Formula	Symmetry	Case	Theory	Remark	Result	measured
LaAsS	Pnma	(010) surface, 9.8 Å film	PBEsol	-	surface energy per unit area 1.27 J/m^2	-
(100)-oriented tetragonal Zn2InAl2 surface	I4/mmm	5.9 Å thick film	HSE06	-	density of electronic states g(E) within roughly 0.2 eV on either side of the Fermi level 0.390 states/eV per atom	-
hexagonal barium aluminate	P6_322	-	AM05	-	calculated largest gap near EF 4.143 eV; calculated E_LUMO − E_HOMO 4.143 eV	BaAl2O4 (P63): band gap 5.8 eV (approximate)
Ag2CdI4	I-42m	(101) surface, 11.3 Å film	PBEsol	-	EA 3.80 eV	-
tetragonal K2TeBr4	I4/mmm	-	PBEsol+D3	-	C44 5.16 GPa; highest Γ-point phonon frequency of the simulation cell 173.5 cm⁻¹; Poisson's ratio (Hill) 0.274; longitudinal sound velocity vl (polycrystalline) 2.520 km/s; polycrystalline transverse sound velocity 1.405 km/s; θD^el 143.2 K	-
monoclinic Eu2CN2Cl2	C2/m	-	HSE12	-	calculated bandgap energy 3.66 eV	-
wurtzite ZnS	P63mc	-	HSE06@PBE	-	calculated largest gap near EF 3.487 eV; calculated E_LUMO − E_HOMO 3.487 eV	band gap 3.91 eV (2H, 2 K, gap at Gamma)
monoclinic Al2PN	Cm	-	PBEsol	-	frequency of the lowest Γ-point optical mode (negative values denote imaginary frequencies) 137.7 cm⁻¹; average high-frequency dielectric constant 7.682; polarization-averaged long-wavelength refractive index 2.772	-
hP16-tungsten triboride	-	V(W)⁰ (site 2 of 2), boron-rich, 48 atoms/cell	r2SCAN	-	formation energy 3.69 eV	-
(110)-oriented cubic Ir2ZnAl surface	Fm-3m	8.5 Å thick film	LDA	-	density of electronic states g(E) within roughly 0.2 eV on either side of the Fermi level 0.577 states/eV per atom	-
monoclinic MgCd2STe2	Cm	Sb(Cd) (site 3 of 4), 1-in-12 replacement	HSE06+SOC	-	calculated largest gap near EF 0.694 eV; calculated E_LUMO − E_HOMO 0.694 eV; total spin magnetic moment of the cell 0.983 μ_B; maximum local spin moment 0.441 μ_B; magnitude of the largest atomic orbital magnetic moment 0.034 μ_B	-
(010)-oriented orthorhombic Li2TlCl3 surface	Immm	7.7 Å thick film	PET-OMat-S (machine-learned potential)	-	surface energy per unit area 0.12 J/m^2	-
monoclinic ordered Sb2S1.5Te1.5	P2/m	-	LDA	doubtful: it includes the strain energy of another functional's geometry	E_f -0.21 eV/atom	-
orthorhombic CsKPb2Br6	Amm2	-	PET-MAD-S 1.6 (machine-learned potential)	-	E_f -1.60 eV/atom	-
monoclinic SrBiO3	C2/c	Sn(Bi) (site 2 of 2), 1-in-8 replacement	PBEsol	-	substitutional energy -1.37 eV	-
MAX-phase niobium gallium carbide	-	-	r2SCAN	-	density of electronic states g(E) within roughly 0.4 eV on either side of the Fermi level 0.389 states/eV per atom	-
tetragonal CdZn2SSe2	I-4m2	-	HSE06	-	calculated bandgap energy 2.10 eV	-
trigonal NbW3S6Te2	P3m1	Cl(S) (site 2 of 6), 1-in-18 replacement	rVV10	-	density of electronic states g(E) within roughly 0.4 eV on either side of the Fermi level 0.252 states/eV per atom	-
trigonal V2W4CN5	P3m1	-	r2SCAN	-	E_f -0.56 eV/atom	-
monoclinic MnSnSe4	P2/m	two-dimensional structure, 3L	r2SCAN+rVV10	-	cleavage energy 0.32 J/m^2	-
BaZnTiSe4	-	slab cut parallel to the (100) plane, ca. 12 Å thick, in the ordered crystal's own setting	HSE06	-	EA 3.73 eV	-
(010)-oriented monoclinic Rb2WF4Cl2 surface	C2/m	12.3 Å thick film	PET-MAD-S 1.6 (machine-learned potential)	-	surface energy per unit area 0.37 J/m^2	-
trigonal ordered GeS0.5Se0.5	P3m1	As(Se), 1-in-9 replacement	rVV10	-	density of electronic states g(E) within roughly 0.4 eV on either side of the Fermi level 0.100 states/eV per atom	-
rhombohedral Ba2LaRuO6	R-3	Zn(Ru), 1-in-4 replacement	PBEsol+SOC	not the ground state	maximum local spin moment 1.642 μ_B; magnitude of the largest atomic orbital magnetic moment 0.075 μ_B	-
Ru2CoNiAl4	P4/mmm	neutral Ru vacancy (site 2 of 2), 32-atom cell, from the pure elements	MACE-MPA-0 (machine-learned potential)	-	formation energy 1.13 eV	-
trigonal WMoSTe3	P3m1	-	HSE06	-	calculated largest gap near EF 0.245 eV; calculated E_LUMO − E_HOMO 0.245 eV	-
MnNb2S6	-	two-dimensional structure	r2SCAN	-	work function Φ 5.90 eV	-
hexagonal NiCu	P6_3/mmc	V(Ni)⁰, copper-rich, 36 atoms/cell	PBEsol	-	formation energy 1.72 eV	-
(110)-oriented orthorhombic YGe3 surface	Cmcm	7.8 Å thick film	HISS	-	work function Φ 3.23 eV	-
rhombohedral Nb2CSb	R-3m	V(Sb)⁰, supercell of 28 atoms	MN12-L	-	density of electronic states g(E) within roughly 0.4 eV on either side of the Fermi level 0.627 states/eV per atom	-
(100)-oriented monoclinic Al6P5Sb surface	C2	17.7 Å thick film	PBEsol	-	VBM depth below vacuum 5.32 eV	-
monoclinic Au4Ag	C2/m	In(Au), 1-in-24 replacement	PBEsol	-	density of electronic states g(E) within roughly 0.4 eV on either side of the Fermi level 0.279 states/eV per atom	-